{"compound": "CH₃OH on PF₃-precovered Ir(111) (2.9 PF₃/nm²)", "system": "1.03 nm² cell", "method": "rev-vdW-DF2", "minimum adsorbate–surface O–Ir distance [angstrom]": 2.26, "internal C-H bond length of the adsorbate [angstrom]": 1.10, "internal C-O bond length of the adsorbate [angstrom]": 1.45, "internal O-H bond length of the adsorbate [angstrom]": 0.98}